Simulation summary

With r²SCAN, we obtain for Co2HfSn in P42/mmc (spins alternating (100) planes) (remark: doubtful: it includes the strain energy of another functional's geometry) an energy relative to the ferromagnetically initialized state of 112.5 meV per Co atom.
Calculations on PuSi3 in P4/mmm with GGA-PBEsol yield a magnetic moment per atom of 0.00 μB/atom.
With r²SCAN, we obtain for Al2Co2Si in P-3m1 a C33 of 323.5 GPa, a C44 of 119.2 GPa, a ν (Hill average) of 0.249, a polycrystalline longitudinal sound velocity of 7.769 km/s, a transverse wave speed cT in a polycrystalline solid of 4.493 km/s and a Debye temperature (elastic) of 637.0 K.
Calculations on HgSe4Te2Zn5 in P31m with GGA-PBEsol yield a V/N of 25.2 Å3/atom.
Calculations on Co2P2Ti in I4/mmm with optPBE-vdW yield a formation energy of -0.70 eV/atom.
With r²SCAN, we obtain for C2NbSiTi3 in Cmcm a formation energy of -0.89 eV/atom.
With rev-vdW-DF2, we obtain for NbSe7TeW3 in P3m1 an average DOS within approximately ±0.4 eV of the Fermi level of 0.294 states/eV per atom.
Calculations on CrHfMo2N4 in P3m1 with PBEsol+DMFT yield a largest screened d-shell local moment in the paramagnetic phase of 2.376 μB and a largest instantaneous d-shell moment m_inst of 2.739 μB.
Calculations on Fe2Ni2Pt3 in I4mm with r²SCAN yield an average DOS within approximately ±0.2 eV of the Fermi level of 0.848 states/eV per atom, a spin polarisation near the Fermi level of -60.37 % and a highest spin moment of any atom of 3.198 μB.
Calculations on BaZnPb6 in P4/mmm with mTASK yield an average DOS within approximately ±0.2 eV of the Fermi level of 0.361 states/eV per atom.
Calculations on Al2LaO6Sc in P4/mmm (at 3 GPa) with r²SCAN yield a harmonic mean of the directional hole effective masses of 0.855 m0.
Calculations on AsB8P6Sb in Amm2 with GFN1-xTB (tight binding) yield a conduction-band effective mass of 0.48 m0.
Calculations on beta-CrPO4 in Cmcm (spins ferromagnetic) with GGA-PBEsol yield a formation energy of -2.17 eV/atom.
With HSE, we obtain for TaMoCo8Al2 in P3m1 a theoretical E_gap of 0.00 eV.
Calculations on Al8Cu2Ni2RuW3 in Fmmm with GGA-PBEsol yield a formation energy of -0.22 eV/atom.
With r²SCAN+D3(BJ), we obtain for BSb (boron antimonide) in P42/mnm (+2.4% shear strain between [110] and [001]) a theoretical E_gap of 0.72 eV.
With rev-vdW-DF2, we obtain for S3Se2TeZr3 in P3m1 (+0.8% biaxial strain in the (0001) plane) a V/N of 24.7 Å3/atom.
Calculations on Fe4GaN2Zn in P-6m2 with GGA-PBEsol (remark: doubtful: it relaxed to a cell whose proportions differ from the given one's by over 8%) yield a formation energy of -0.16 eV/atom.
With rVV10, we obtain for SnSc6Te10 in R-3m (-1.5% biaxial strain in the (0001) plane) a theoretical E_gap of 0.20 eV.
Calculations on Al4CuIr3 in P4/mmm with TASK yield an average DOS within approximately ±0.4 eV of the Fermi level of 0.175 states/eV per atom.
With DFT-LDA, we obtain for LaCuOS (lanthanum copper oxysulfide) in P4/nmm a harmonic mean of the directional hole effective masses of 0.740 m0.
With GGA-PBEsol, we obtain for paratellurite (tellurium dioxide) a conduction-band effective mass of 0.84 m0.
Calculations on Li2NbS4V in P-6m2 with PET-OMat-S (machine-learned potential) yield a B0 of 85 GPa.
Calculations on NaO5PZr in C2/c (+2.4% biaxial strain in the (001) plane) with r²SCAN yield a V/N of 13.2 Å3/atom.